Relaxed structures from a DFT study of gaseous V(NtBu)Br3; name: tribromo(tert-butylimido)vanadium

They can include metastable forms and fragments. An ion may have rearranged or come apart. Learned potentials proposed many of the starting structures.

The neutral form of V(NtBu)Br3 (3 Br, 4 C, 9 H, 1 N and 1 V atoms, singlet), relaxed in ωB97X-D3(BJ):
18
pbc="F F F"
V 1.792 1.628 -0.714
C 0.239 -1.725 -0.006
C -0.35 -0.316 0.138
C -1.552 -0.107 -0.79
C -0.699 0.005 1.596
N 0.677 0.62 -0.273
H -0.514 -2.47 0.293
H 1.126 -1.842 0.634
H 0.534 -1.917 -1.048
H -1.272 -0.298 -1.837
H -1.928 0.923 -0.713
H -2.359 -0.8 -0.508
H -1.078 1.033 1.687
H -1.474 -0.691 1.951
H 0.188 -0.097 2.239
Br 2.277 2.853 1.166
Br 0.852 2.879 -2.393
Br 3.542 0.322 -1.423

The cation of V(NtBu)Br3 (3 Br, 4 C, 9 H, 1 N and 1 V atoms, charge +1, doublet), relaxed in ωB97X-D3(BJ):
18
pbc="F F F"
V 1.836 1.669 -0.726
C 0.239 -1.747 0.002
C -0.317 -0.322 0.164
C -1.511 -0.08 -0.822
C -0.731 0.011 1.607
N 0.659 0.601 -0.257
H -0.546 -2.464 0.283
H 1.105 -1.9 0.663
H 0.54 -1.94 -1.037
H -1.208 -0.284 -1.858
H -1.888 0.948 -0.732
H -2.303 -0.785 -0.529
H -1.105 1.042 1.685
H -1.532 -0.679 1.911
H 0.12 -0.117 2.292
Br 2.218 2.997 1.026
Br 0.796 2.614 -2.453
Br 3.63 0.437 -1.219

The anion of V(NtBu)Br3 (3 Br, 4 C, 9 H, 1 N and 1 V atoms, charge -1, doublet), relaxed in ωB97X-D3(BJ):
18
pbc="F F F"
V -2.413 0.548 0.441
C 0.711 -0.916 -1.504
C 0.433 -0.202 -0.174
C 1.08 1.19 -0.158
C 0.932 -1.042 1.011
N -0.993 -0.036 -0.034
H 0.327 -0.316 -2.345
H 0.21 -1.896 -1.524
H 1.795 -1.068 -1.644
H 0.851 1.697 0.792
H 2.175 1.114 -0.273
H 0.673 1.807 -0.974
H 0.457 -2.036 1.001
H 0.665 -0.546 1.957
H 2.027 -1.169 0.964
Br -1.925 1.228 2.717
Br -4.248 -1.036 0.409
Br -2.759 2.679 -0.663

The neutral form of V(NtBu)Br2 (2 Br, 4 C, 9 H, 1 N and 1 V atoms, doublet), relaxed in ωB97X-D3(BJ):
17
pbc="F F F"
V -2.368 0.541 1.189
C 0.273 -1.535 -0.617
C 0.293 -0.073 -0.154
C 1.394 0.16 0.89
C 0.448 0.887 -1.34
N -0.978 0.21 0.483
H -0.537 -1.7 -1.343
H 0.117 -2.209 0.238
H 1.231 -1.79 -1.098
H 1.378 1.202 1.244
H 2.38 -0.044 0.446
H 1.255 -0.507 1.754
H -0.361 0.734 -2.07
H 1.412 0.712 -1.843
H 0.413 1.933 -0.998
Br -3.361 -1.301 2.217
Br -2.99 2.781 1.001

The cation of V(NtBu)Br2 (2 Br, 4 C, 9 H, 1 N and 1 V atoms, charge +1, singlet), relaxed in ωB97X-D3(BJ):
17
pbc="F F F"
V -2.518 0.898 0.469
C 0.224 -1.568 0.093
C 0.246 -0.069 -0.225
C 1.137 0.72 0.742
C 0.602 0.208 -1.693
N -1.118 0.425 -0.033
H -0.455 -2.109 -0.582
H -0.083 -1.749 1.134
H 1.239 -1.969 -0.043
H 1.093 1.8 0.534
H 2.176 0.384 0.611
H 0.844 0.542 1.787
H -0.076 -0.326 -2.376
H 1.625 -0.151 -1.875
H 0.571 1.285 -1.915
Br -3.412 -0.886 1.475
Br -2.095 2.564 1.896

The anion of V(NtBu)Br2 (2 Br, 4 C, 9 H, 1 N and 1 V atoms, charge -1, triplet), relaxed in ωB97X-D3(BJ):
17
pbc="F F F"
V -2.405 0.548 1.189
C 0.312 -1.532 -0.625
C 0.309 -0.067 -0.157
C 1.437 0.153 0.867
C 0.514 0.868 -1.362
N -0.952 0.228 0.46
H -0.502 -1.696 -1.35
H 0.137 -2.2 0.232
H 1.272 -1.803 -1.101
H 1.426 1.196 1.218
H 2.428 -0.065 0.429
H 1.283 -0.501 1.74
H -0.299 0.724 -2.091
H 1.48 0.676 -1.863
H 0.486 1.918 -1.031
Br -3.597 -1.272 2.333
Br -3.326 2.827 1.112
